{"formula": "CSi5", "sg": "C222, no. 21", "case": "(010)-plane biaxial strain: +4.5%", "xc": "HSE06", "calculated band gap Eg [eV]": 0.38}
{"formula": "Ta8Ge", "sg": "I4/mmm, no. 139", "xc": "HISS", "volume per atom [Å³ per atom]": 17.7}